Computed values

| Crystal | Symmetry | Functional | Result |
|---|---|---|---|
| MgZr2N3 | Pnma | r²SCAN | ε″ (interband, 3 eV) 3.5; ε″ (interband, 5 eV) 6.2 |
| Ba2RhSn2 | C2/m | r²SCAN | ε″ (interband, 3 eV) 9.0; ε″ (interband, 5 eV) 5.8 |
| La2YAl2 | P4/mbm | r²SCAN | ε″ (interband, 0.5 eV) 40; ε″ (interband, 0.75 eV) 56; ε″ (interband, 1 eV) 48; ε″ (interband, 1.25 eV) 31; ε″ (interband, 1.5 eV) 18; ε″ (interband, 2 eV) 13 |
| Sr2MgAu2 | P4/mbm | r²SCAN | ε″ (interband, 3 eV) 2.5; ε″ (interband, 5 eV) 5.0 |
| Pd4CuAgAu2 | P4/mmm | r²SCAN | ε″ (interband, 3 eV) 11; ε″ (interband, 5 eV) 5.2 |
| Sr2PtCu2 | Immm | r²SCAN | ε″ (interband, 3 eV) 9.0; ε″ (interband, 5 eV) 4.7 |
| Ca2NiCu3 | P63/mmc | r²SCAN | ε″ (interband, 0.5 eV) 97; ε″ (interband, 0.75 eV) 48; ε″ (interband, 1 eV) 28; ε″ (interband, 1.25 eV) 28; ε″ (interband, 1.5 eV) 20; ε″ (interband, 2 eV) 13 |
| Sc4C2BiS | P-6m2 | r²SCAN | ε″ (interband, 3 eV) 9.4; ε″ (interband, 5 eV) 7.8 |
| ScHf7Zr2 | Cmmm | r²SCAN | ε″ (interband, 0.5 eV) 81; ε″ (interband, 0.75 eV) 49; ε″ (interband, 1 eV) 37; ε″ (interband, 1.25 eV) 27; ε″ (interband, 1.5 eV) 26; ε″ (interband, 2 eV) 21 |
| W2Fe3Co | P63/mmc | r²SCAN | ε″ (interband, 3 eV) 21; ε″ (interband, 5 eV) 13 |
| Zr2PdPt5 | Pbam | r²SCAN | ε″ (interband, 3 eV) 31; ε″ (interband, 5 eV) 9.5 |
| Au4Zn5 | I4/mmm | r²SCAN | ε″ (interband, 0.5 eV) 67; ε″ (interband, 0.75 eV) 43; ε″ (interband, 1 eV) 24; ε″ (interband, 1.25 eV) 19; ε″ (interband, 1.5 eV) 21; ε″ (interband, 2 eV) 14 |
| Sc2Mg3Cu4 | P-3m1 | r²SCAN | ε″ (interband, 3 eV) 9.1; ε″ (interband, 5 eV) 8.1 |
| HfTaAlC | P-6m2 | r²SCAN | ε″ (interband, 3 eV) 14; ε″ (interband, 5 eV) 9.7 |
| La2Cu3AuAs4 | P-4m2 | r²SCAN | ε″ (interband, 0.5 eV) 32; ε″ (interband, 0.75 eV) 23; ε″ (interband, 1 eV) 19; ε″ (interband, 1.25 eV) 17; ε″ (interband, 1.5 eV) 18; ε″ (interband, 2 eV) 23 |
| IrSn | P6/mmm | r²SCAN | ε″ (interband, 3 eV) 14; ε″ (interband, 5 eV) 11 |